| Crystal | Space group | Method | E_form [eV atom⁻¹] |
|---|---|---|---|
| ZnBiTe | Pmn2_1 | r²SCAN+rVV10 | -0.05 |